Computed values

Formula & Case & Functional & Result \\
\hline
adsorbate-free Ru(0001) & reaction OMe* → H2C=O* + H* (ligand's decomposition on a metal; following MeOH → OMe* + H), surface cell area 1.01 nm² & r2SCAN+rVV10 & TS bond length of the C–H bond that is cleaved 1.49 angstrom; lower bound on ν_imag at the transition state 817 1/cm \\
clean copper (111) surface & reaction tBuCOOH → C5H9O2* + H* (by C-H scission; tBuCOOH = pivalic acid), 0.88 nm² surface unit cell & r2SCAN+rVV10 & dTS(C–H) of the bond cleaved in the reaction 1.75 angstrom; TS imaginary frequency (lower bound) 945 1/cm \\